First-principles data

O vacancy with added H and F near the a-SiO₂/a-InGaZnO₄ interface, 0.8 Å deep in a-InGaZnO₄, measured from interface 1 | r2SCAN meta-GGA (remark: one site in one model; a lower structure may be missing; not checked against measurements) | passivation reaction energy (negative if exothermic) exchanging atoms with H2 molecules and F2 molecules (Fermi level at mid-gap of amorphous InGaZnO4) -5.23 eV | passivation reaction energy (negative if exothermic) from HF (Fermi level at mid-gap of amorphous InGaZnO4) -2.41 eV
O vacancy with added H and F near the a-HfO₂/a-InGaZn₄O₇ interface, 0.2 Å deep in a-HfO₂, measured from interface 1 | HISS (remark: one site in one model; the defect moves or rebonds away from this site; a lower structure may be missing; includes a wider rearrangement of the stack; not checked against measurements) | passivation reaction energy (negative if exothermic) exchanging atoms with H2 molecules and F2 molecules (Fermi level at mid-gap of amorphous InGaZn4O7) -4.45 eV | passivation reaction energy (negative if exothermic) from HF (Fermi level at mid-gap of amorphous InGaZn4O7) -1.41 eV
O vacancy with added H and F near the a-Al₂O₃/a-InGaZnO₄ interface, 0.6 Å deep in a-Al₂O₃, measured from interface 1 | HSE06 hybrid DFT (remark: one site in one model; a lower structure may be missing; not checked against measurements) | passivation reaction energy (negative if exothermic) exchanging atoms with H2 molecules and F2 molecules (Fermi level at mid-gap of amorphous InGaZnO4) -4.80 eV | passivation reaction energy (negative if exothermic) from HF (Fermi level at mid-gap of amorphous InGaZnO4) -1.90 eV